Calculated properties

Calculations on the F-43m CdTe host with bromine incorporated at 6.25% of the tellurium lattice positions (9.0×10²⁰ cm⁻³) (periodic array of neutral dopants, at the undoped r2SCAN+rVV10 lattice, no spin-orbit coupling) with LAK on r2SCAN geometries (remark: the same calculation in HSE06 missed its lab check) yield a theoretical band-gap change ΔEg for jellium electron doping of the pure host to the same carrier concentration of -0.008 eV.

Calculations on reacted EtSH (split into C2H5S (on Y) and H (on O)) on fluorinated (111)-oriented bixbyite Y2O3 surface with 3.1 μ-F per nm² (coverage 0.52 per nm²) with r2SCAN on r2SCAN+rVV10 geometries (remark: other products may be lower) yield a change in vacuum level on adsorption (after minus before) of -0.07 eV.

Calculations on the etch step (*N)TiF3 + HCl(g) → *NH + TiClF3(g) (HCl breaking the last Ti-N back bond; once the site has reacted with 2 HF; Ti in place of the reacting Si atom; the site also has a dative bond to *NH; the site also has a dative bond to *NH2) on (0001)-oriented β-Si3N4 covered by NH2 and NH species at respective areal densities of 6.0 and 6.0 per nm² (1.50 nm² cell) with transition-state theory on HSE06-D3(BJ)//r2SCAN+rVV10 (remark: r2SCAN+rVV10 missed its lab check on barriers; a higher saddle may lie on the way; a lower path may exist; a proton is already shared or passed in the adsorbed state; the reference surface relaxed to a lower form) yield a log10 of the forward rate constant (s⁻¹) at 25 °C, starting from the adsorbed reactant of -57.4, a log10 of the forward rate constant (s⁻¹) at 250 °C, starting from the adsorbed reactant of -26.9 and a log10 of the forward rate constant (s⁻¹) at 600 °C, starting from the adsorbed reactant of -10.7.

With rev-vdW-DF2, we obtain for HCO(ad) on a Mo(110) slab preloaded with 2.3 acac ligands per nm² (1.75 nm² cell, acac: acetylacetonate) (remark: this method missed its lab check on clean surfaces; the layer rearranges into a higher form than its reference, and a lower one may exist; the layer has a lower arrangement that the search missed) a formation energy relative to CH4(g), H2O(g) and H2(g) of 0.56 eV.

Calculations on a C atom (in C8H13Pt; bonded to 3 H and Pt; one of 2 alike) of reacted Pt(MeCp)Me3 (split into C8H13Pt (on Ga and N) and CH3 (on Ga)) on bare GaN(10-10) (coverage 1.01 per nm²) with r2SCAN ΔSCF on r2SCAN+rVV10 geometries (remark: not checked against measurements; other products may be lower) yield a core-level C 1s binding-energy shift (relative to C bonded to 3 H and Pt in gaseous Pt(MeCp)Me3) of -0.39 eV, an initial-state part of the C 1s shift (relative to C bonded to 3 H and Pt in gaseous Pt(MeCp)Me3) of 0.94 eV and a final-state (screening) part of the C 1s shift (relative to C bonded to 3 H and Pt in gaseous Pt(MeCp)Me3) of -1.33 eV.

Calculations on the reaction H2O → OH* + H* (dissociative adsorption) on unpassivated Si(100) with a p(2×2) buckled-dimer reconstruction (1.18 nm² cell) with RPBE//r2SCAN+rVV10 (remark: r2SCAN+rVV10 missed its lab check on barriers; the path was followed in a higher electronic state) yield an Ea (from the adsorbed state) of 0.32 eV, a ΔETS (vs. separated reactants) of -0.13 eV and a reverse barrier height of 1.71 eV.

With one-shot HSE06 on r2SCAN+rVV10 orbitals and geometries, we obtain for an unsupported 6-cation-layer (100) slab cleaved from ferroelectric o-HfO2 (Pca21) (polar axis c, 1×2 cell, bare, doped with 1 Zr for Hf per 51 Å² cell, dopants in the outermost cation layer) (remark: not checked against measurements) a solution energy (taking up monoclinic ZrO2 and giving off monoclinic HfO2) of -0.131 eV per Zr.

With r²SCAN, we obtain for silver incorporated on the silicon sublattice in zinc-blende SiC (in its lowest form at each charge) (remark: the spin is unsure; not checked against measurements) a defect relaxation volume in charge state -1 at EF = E_VBM of 9.1 Å³, a relaxation volume at charge -1, Fermi level at the bottom of the conduction band of 9.6 Å³, a gradient of formation energy against tensile biaxial strain, (001) plane, charge -1, p-type limit (EF at VBM) of -175 meV/%, a dE_f/dε for uniaxial stress ∥ [110] (ε > 0 in tension, q = -1, EF = E_VBM, min. over orientations) of -105 meV/% and a formation energy change per unit tensile strain under [110] uniaxial stress, highest value over orientations, q = -1, EF at the valence band maximum of -81 meV/%.

Calculations on the initially bare (100) surface of ZrN after replacing 2.4 N per nm² with 3 Cl each (0.84 nm² cell) with RPBE//r2SCAN+rVV10 yield a work function Φ of 5.15 eV and a work function change relative to the unmodified surface of 3.02 eV.

With HSE06, we obtain for N on C's site next to S on C's site in C (Fd-3m) (in its lowest form at each charge) a (+2/+1) double donor level above the valence band of 0.59 eV, a shift per unit pressure of the (+2/+1) defect level measured from the valence band edge, ET − EV of 3 meV/GPa and a pressure dependence of the (+2/+1) level depth below EC, d(EC − ET)/dP of 2 meV/GPa.

Calculations on a single Mo adatom on monolayer h-BN under 1.5% of biaxial tension with r2SCAN+rVV10 (remark: this method missed its lab check on barriers; a barrier under about 0.01 eV isn't resolved) yield an Ed (hopping, easiest direction) of 0.003 eV.

Calculations on the gas-phase protolysis TiCpCl3 + CH3OH → Ti(CH3O)Cl3 + CpH with PW6B95-D3(BJ)//ωB97X-D3(BJ) (remark: the same calculation in ωB97M-V missed its lab check on transition metals' reaction enthalpies) yield a heat of reaction ΔH at 298 K of 20.5 kJ mol⁻¹.

Calculations on the reaction Y* + 3 F* + 2 Sn(acac)2(g) → YF(acac)2(g) + 2 SnF(acac)(g) at the added Y atom (originally bonded to 6 F) on YF3(010) with a single extra YF3 formula unit (1.66 nm² cell) with ωB97M-V//r2SCAN+rVV10 (remark: r2SCAN+rVV10 missed its lab check on which materials etch) yield an overall reaction energy per removed atom of 1.76 eV.

With r²SCAN, we obtain for interstitial tantalum in α-Al2O3 (net spin 2 μB at charge +1 and 1 μB at charge 0) (remark: such values missed their lab check) an emission linewidth at 0 K for hole capture by the 0 charge state of 0.61 eV.

With r²SCAN, we obtain for an O atom (bonded to 1 In and 2 Ga; 2.68 Å from the defect) at an O vacancy holding one H (charge -1; as H on metal; the missing O was bonded to 1 In and 2 Ga; nearest metals Ga at 1.8 Å, In at 2.1 Å, Ga at 2.1 Å, Ga at 3.4 Å and Ga at 3.6 Å) in amorphous indium-gallium oxide (1:5 In:Ga) (remark: not checked against measurements; a learned potential made the glass; metals trap two of the electrons, and in HSE06 such forms are almost never as stable as charge +1; without the cell's charged background, about 0.2 eV higher per unit of positive charge; with the core hole its sign may differ) an initial-state O 1s core-level shift (CLS) from the mean O binding energy in the defect-free film of -0.64 eV and an initial-state ΔBE(O 1s) vs. the same atom without the defect of -0.29 eV.

With r2SCAN-D4//ωB97X-D3(BJ), we obtain for the gas-phase dissociative ionization e⁻ + Ti(CH2Ph)Cl3 → TiCl3⁺ + CH2Ph + 2 e⁻ (remark: not checked against measurements) a 0 K thermochemical threshold energy of 10.58 eV.

With r²SCAN, we obtain for an O atom (bonded to 3 In and 1 Ga at 1.99 to 2.23 Å) in a-InGaZnO4 obtained at a quenching rate of 3 K ps⁻¹ (defect-free, quenched sample 6) (remark: such values missed their lab check; a learned potential made the glass) a NQCC C_Q for ¹⁷O of 2.55 MHz and a η (EFG) of 0.56.

Calculations on a Ga atom (neighbours O at 1.84, 1.85 and 1.85 Å; H at 1.61 Å; nearest metal Ga at 3.08 Å; 1.61 Å from the defect) at an O vacancy holding two H (charge 0; as two H on metals; the missing O was bonded to 1 In and 2 Ga; nearest metals Ga at 1.8 Å, In at 2.2 Å, Ga at 2.4 Å, Ga at 3.4 Å and Ga at 3.8 Å) in amorphous oxide with a metal composition of In:Ga:Zn = 2:3:1 with LAK ΔSCF on r2SCAN geometries (remark: not checked against measurements; a learned potential made the glass) yield a Ga 2p core-level binding energy shift relative to the Ga average in the defect-free film of -0.22 eV.

Calculations on the reaction MoOCl4* → MoCl4* + O* on Si-terminated tetragonal MoSi2(112) precovered with 16.9 Si per nm² (1.24 nm² cell) with rev-vdW-DF2 (remark: this method puts whole depositions too far uphill; the surface itself rearranges; the layer rearranges into a lower form than its reference; the layer has a lower arrangement that the search missed) yield a reaction energy for separately adsorbed reactants and products of -1.38 eV.

Calculations on amorphous Ni50Zr50 with one Ni atom replaced by Be (mean over sites) with PBEsol on r2SCAN geometries (remark: not checked against measurements; a learned potential made the glass; only 2 sites gave a value) yield a substitutional energy with respect to bulk beryllium and bulk nickel of 0.93 eV.

With HSE06, we obtain for chlorine incorporated on the oxygen sublattice paired with calcium incorporated on the zirconium sublattice in monoclinic ZrO2 (P2_1/c, no. 14) (charge 0, spin 1/2, on the O site with 3 Zr at a mean 2.09 Å, about C1 symmetry, nucleus: Zr with 6 O at 2.06 to 2.19 Å and 1 Cl at 2.48 Å, 4.42 Å from the atom with the most spin) (remark: this charge is never the stable one; the isotropic part lacks core polarization) a b(⁹¹Zr) (axial hf coupling, A∥ = a + 2b) of -0.67 MHz.

Calculations on Co diffusion along the (20-21)[1-210] symmetric tilt grain boundary in hcp Ru with PBEsol (remark: the same calculation in r2SCAN missed its lab check) yield an activation energy for diffusion along [1-210] (including any defect formation energy) of 3.55 eV, an activation energy for diffusion along [10-1-4] (including any defect formation energy) of 4.61 eV, a change in diffusion activation energy from bulk to boundary (direction of lowest activation energy) of -1.64 eV and a ΔQ + E_seg for the direction of lowest activation energy, with ΔQ = Qgb − Q_bulk of -1.98 eV.

Calculations on PH3 adsorbed on the clean adatom–rest-atom reconstructed Ge(111)-(2×2) surface (coverage 0.60 per nm², intact) with ωB97M-V//r2SCAN+rVV10 (remark: the same calculation in r2SCAN+rVV10 missed its lab check) yield a ΔE_ads (negative means binding) of -0.38 eV.

Calculations on gaseous SnHEt3 (name: triethylhydridotin) with binary-encounter-Bethe (BEB) theory on G0W0 levels//ωB97X-D3(BJ) (remark: not checked against measurements) yield a total cross section for ionization by electron impact at 10 eV of 0.157 Å², a total cross section for ionization by electron impact at 12 eV of 1.06 Å², a total cross section for ionization by electron impact at 15 eV of 3.60 Å², a total cross section for ionization by electron impact at 20 eV of 9.21 Å², a total cross section for ionization by electron impact at 30 eV of 16.9 Å² and a total cross section for ionization by electron impact at 50 eV of 22.6 Å².

Calculations on iridium incorporated on the nickel sublattice in nickel silicide (NiSi2) (Fm-3m, no. 225) (rich limits set by the pure elements or spontaneous vacancies, ignoring other compounds) with RPBE on r2SCAN geometries (remark: not checked against measurements) yield a heat of solution of bulk iridium at the Ni-rich limit of -0.70 eV and a heat of solution of bulk iridium at the Si-rich limit of -1.64 eV.

With r2SCAN+rVV10//rev-vdW-DF2, we obtain for CO adsorbed on Si-terminated IrSi(011) (axes b < a < c) with 2.5 Cl per nm² adsorbed beforehand (1.57 nm² cell) (remark: the same calculation in rev-vdW-DF2 missed its lab check on clean surfaces) a binding energy to the surface (negative if bound) of -1.73 eV and an E_ads − E_ads(clean surface), positive if weaker of -0.10 eV.

With r2SCAN on HSE06 geometries, we obtain for nitrogen incorporated on the oxygen sublattice paired with indium incorporated on the hafnium sublattice in monoclinic HfO2 (charge +1, spin 1/2, on the O site with 3 Hf at a mean 2.08 Å, about C1 symmetry, nucleus: Hf with 6 O at 2.05 to 2.24 Å and 1 N at 2.25 Å, 2.25 Å from the atom with the most spin) (remark: the isotropic part lacks core polarization) an isotropic hyperfine coupling constant of ¹⁷⁷Hf of -18.9 MHz and a ¹⁷⁷Hf anisotropic hyperfine parameter b (A∥ = a + 2b) of -0.92 MHz.

Calculations on gaseous MgH (name: magnesium monohydride) with binary-encounter-Bethe (BEB) theory on G0W0 levels//ωB97X-D3(BJ) (remark: not checked against measurements) yield a peak position of the electron-impact ionization cross section of 37 eV.

Calculations on the reaction CH3CH2CH2CH* → CH3CH2CH2C* + H* on Al/Cu-terminated θ-CuAl2(101) with optB88-vdW//rev-vdW-DF2 (remark: the same calculation in rev-vdW-DF2 missed its lab check) yield an energy barrier for the surface reaction from the adsorbed initial state of 1.19 eV.

With r²SCAN, we obtain for an O atom (bonded to 2 Ga and 1 Zn at 1.85 to 1.97 Å) in amorphous gallium-zinc oxide (5:1 Ga:Zn) (defect-free, quenched sample 5) (remark: such values missed their lab check; a learned potential made the glass) a NQCC C_Q for ¹⁷O of 5.09 MHz and a η (EFG) of 0.60.

Calculations on an O atom (bonded to 1 In and 3 Zn at 1.96 to 2.22 Å) in amorphous In-Ga-Zn oxide (In:Ga:Zn = 1:1:2) (defect-free, quenched sample 7) with HSE06 on r2SCAN geometries (remark: such values missed their lab check; a learned potential made the glass) yield a NQCC C_Q for ¹⁷O of 2.65 MHz.

Calculations on an O atom (bonded to 2 In and 1 Zn; to 3 In and 1 Zn without the defect; 3.88 Å from the defect) at interstitial H (charge -1; as a hydroxyl; nearest metals Zn at 2.4 Å, In at 2.6 Å, In at 2.7 Å, In at 3.0 Å and In at 3.3 Å) in amorphous oxide with a metal composition of In:Ga:Zn = 4:1:1 with LAK on r2SCAN geometries (remark: such values missed their lab check; a learned potential made the glass; metals trap two of the electrons, and in HSE06 such forms are almost never as stable as charge +1; includes a lasting rearrangement of the glass; the sign means little, as η is near 1) yield a NQCC C_Q for ¹⁷O of -4.03 MHz.